Calculated properties

Task: estimate the RPBE result for ScNiSn (101) (space group No. 62).
Answer: dissociative chemisorption energy of CH4 with fragments on neighbouring sites at the RPBE level 0.19 eV